Simulation summary

Q: What does DFT-r2SCAN give for BaNi2P2 (I4/mmm, #139)?
A: The root mean square Fermi velocity is 5.16 10⁵ m/s and the ω_p,mid/ω_p,min is 1.8.

Task: estimate the DFT-r2SCAN result for Zr3Ga (P63/mmc).
Answer: root mean square Fermi velocity 2.75 10⁵ m/s

Task: estimate the DFT-r2SCAN result for Y3Pt4 (R-3).
Answer: root mean square Fermi velocity 4.27 10⁵ m/s

Q: What does DFT-r2SCAN give for ZrTe3 (Cmcm)?
A: The root mean square Fermi velocity is 8.33 10⁵ m/s and the average plasma frequency parallel to the layers calculated with r2SCAN is 5.63 eV.

Task: estimate the DFT-r2SCAN result for MgHfBi (I4/mmm, #139).
Answer: root mean square Fermi velocity 6.51 10⁵ m/s and ω_p,mid/ω_p,min 8.2

Q: What does DFT-r2SCAN give for Nb5Se2S2 (C2/m, #12)?
A: The root mean square Fermi velocity is 3.66 10⁵ m/s and the ω_p,max/ω_p,min is 1.40.

Q: What does DFT-r2SCAN give for Li2MnP2 (I-42d, #122)?
A: The root mean square Fermi velocity is 3.61 10⁵ m/s and the difference in squared plasma frequency (majority spin minus minority spin) is 4.4 eV².

Task: estimate the DFT-r2SCAN result for KCd2As2 (I4/mmm, #139).
Answer: root mean square Fermi velocity 4.18 10⁵ m/s and ω_p,mid/ω_p,min 1.0

Task: estimate the DFT-r2SCAN result for Nb3GaN (Cmcm, #63).
Answer: root mean square Fermi velocity 4.22 10⁵ m/s

Q: What does DFT-r2SCAN give for Sr2PtN (Cmcm, #63)?
A: The root mean square Fermi velocity is 4.23 10⁵ m/s and the ω_p,max/ω_p,mid (r2SCAN) is 5.6.

Task: estimate the DFT-r2SCAN result for Sc6RhTe2 (P-62m, #189).
Answer: root mean square Fermi velocity 1.96 10⁵ m/s and ω_p,max/ω_p,min 1.89

Q: What does DFT-r2SCAN give for ZrTiNi2P2 (P2_1/m, #11)?
A: The root mean square Fermi velocity is 2.23 10⁵ m/s.

Task: estimate the DFT-r2SCAN result for ZrTaB4 (P6/mmm, #191).
Answer: root mean square Fermi velocity 9.77 10⁵ m/s

Task: estimate the r2SCAN+rVV10 result for Re2Cu8Al5 (I4/mmm, #139).
Answer: root mean square Fermi velocity 6.56 10⁵ m/s, ω_p,min over all directions 1.90 eV, bulk resistivity times mean free path, ρ_0λ 14.2 10⁻¹⁶ Ω m², best-axis ρλ product 10.1 10⁻¹⁶ Ω m², resistivity–mean free path product along the least favorable axis 71.3 10⁻¹⁶ Ω m² and largest plasma energy ħω_p along any direction 5.95 eV

Task: estimate the DFT-r2SCAN result for Ca5Ge3 (I4/mcm).
Answer: root mean square Fermi velocity 1.89 10⁵ m/s and ω_p,mid/ω_p,min 1.0

Task: estimate the DFT-r2SCAN result for BaCoP2 (Cmcm, #63).
Answer: root mean square Fermi velocity 2.31 10⁵ m/s

Q: What does DFT-r2SCAN give for YOsB2 (Pnma, #62)?
A: The root mean square Fermi velocity is 2.12 10⁵ m/s.

Q: What does DFT-r2SCAN give for Ca2Ga2As (P-3m1, #164)?
A: The root mean square Fermi velocity is 3.30 10⁵ m/s and the ω_p,mid/ω_p,min is 1.0.

Task: estimate the DFT-r2SCAN result for LiAu2Br4 (P-42m, #111).
Answer: root mean square Fermi velocity 4.99 10⁵ m/s and ω_p,max/ω_p,mid (r2SCAN) 7.0

Q: What does DFT-r2SCAN give for Zr2Ni2Sn (P4/mbm, #127)?
A: The root mean square Fermi velocity is 4.39 10⁵ m/s.

Q: What does DFT-r2SCAN give for ZrTiNi3Pt3 (P63/mmc)?
A: The root mean square Fermi velocity is 2.54 10⁵ m/s.

Q: What does DFT-r2SCAN give for YZn2 (Imma, #74)?
A: The root mean square Fermi velocity is 4.95 10⁵ m/s and the ω_p,mid/ω_p,min is 1.0.

Q: What does DFT-r2SCAN give for Pd2InSb (Fm-3m, #225)?
A: The root mean square Fermi velocity is 7.39 10⁵ m/s.

Task: estimate the DFT-r2SCAN result for MnPdCuSn (R-3m, #166).
Answer: root mean square Fermi velocity 7.64 10⁵ m/s and difference in squared plasma frequency (majority spin minus minority spin) 19.2 eV²